First-principles data

When Na2Mg(SO3)2·2H2O [P-1, No. 2] is calculated with r²SCAN+rVV10, the energy of formation is -1.66 eV per atom.

When SiTeS [I2_12_12_1, No. 24] is calculated with DFT-HSE06, the calculated band gap is 1.82 eV.

When the (201) Mg4NiMn3O8 surface [C222, No. 21] is calculated with DFT-r2SCAN, the surface energy is 1.67 J/m².

When La2Zn3P4 [P-3m1, No. 164] is calculated with r²SCAN+rVV10, the energy of formation is -0.94 eV per atom.

When Hf4MnSb2 [I4/mcm] is calculated with r²SCAN+DMFT at 600 K with a fixed double counting, paramagnetic, the paramagnet's gap by DMFT is 0.0 eV, the mass enhancement by DMFT is 1.20, the electronic heat capacity coefficient γ by DMFT, per formula unit is 24.6 mJ/(mol K²), the largest instantaneous local moment along one axis by DMFT is 2.00 μB and the paramagnet's largest lasting local moment along one axis by DMFT is 0.45 μB.

When V3BC2 [C2, No. 5] is calculated with DFT-r2SCAN, the net moment is 0.00 μB per atom.

When the (331) B3 titanium nitride surface is calculated with DFT-r2SCAN, the surface energy is 1.83 J/m².

We ran r²SCAN+U on Cu8Al4CrGeO14 [Cm] and found that its bulk modulus is 171 GPa.

We ran DFT-r2SCAN on RuAl2Ge [Pna2_1, No. 33] (no spin) and found that its density is 6.04 g/cm³, its cohesive energy is 4.70 eV/atom and its states at Fermi level is 0.267 per eV per atom.

We ran DFT-r2SCAN on CuGa2Si2N5 [P1, No. 1] and found that its volume is 10.4 Å³ per atom.

We ran r²SCAN+rVV10 on Cu2Hg2SnSe5 [P1, No. 1] and found that its energy of formation is -0.18 eV per atom.

When MnRh3Al4 [Im-3m, No. 229] is calculated with revTPSS, the largest atomic moment is 1.49 μB, the magnetisation is 0.00 T, the size of the spin polarisation at Fermi level is 0.00 % and the lead of parallel spins over the best other order is -25 meV per magnetic atom.

When Ba2ScCrN4 [P-1] is calculated with DFT-r2SCAN, the density is 5.26 g/cm³, the energy above competing phases is 119 meV/atom and the cohesive energy is 5.05 eV/atom.

When PdSnGe [P3m1, No. 156] is calculated with DFT-r2SCAN, the density is 7.74 g/cm³, the energy above competing phases is 73 meV/atom, the cohesive energy is 4.01 eV/atom and the states at Fermi level is 0.33 per eV per atom.

We ran DFT-r2SCAN on SiO [C2221] and found that its volume is 15.3 Å³ per atom.

When the (103) SrTmCuFeO5 surface [P4mm, No. 99] is calculated with r²SCAN+U (remark: may be polar), the surface energy is 1.16 J/m².

We ran r²SCAN+rVV10 on NH4CrCl3 [Cc, No. 9] and found that its volume is 14.1 Å³ per atom.

When KFe2Ge3O8(OH)3 [P63/m] is calculated with r²SCAN+U, the energy of formation is -1.68 eV per atom.

We ran DFT-HSE06 on LuBi2Pa3O12 [C2/m, No. 12] and found that its net moment is 0.00 μB per atom.

We ran DFT-r2SCAN on NaLaRu4As4 [P4mm] and found that its density is 7.99 g/cm³, its energy above competing phases is 127 meV/atom, its cohesive energy is 4.70 eV/atom and its states at Fermi level is 0.68 per eV per atom.

We ran r²SCAN+rVV10 on La2Pd2S5 [P4_2/m, No. 84] and found that its calculated band gap is 1.05 eV.

When RuV2O6 [P2_1/c, No. 14] is calculated with r²SCAN+U+rVV10, the energy of formation is -2.00 eV per atom.

When Zr4TaNbN6 [Pm, No. 6] is calculated with DFT-r2SCAN, the volume is 11.5 Å³ per atom.

We ran DFT-HSE06 on zinc silicate-III and found that its calculated least direct gap is 4.66 eV, its density is 4.20 g/cm³ and its energy above competing phases is 13 meV/atom. Experiment gives Zn2SiO4 (willemite, R-3) a band gap of 5.4 eV and a density of 4 g/cm³ (specific gravity of mineral).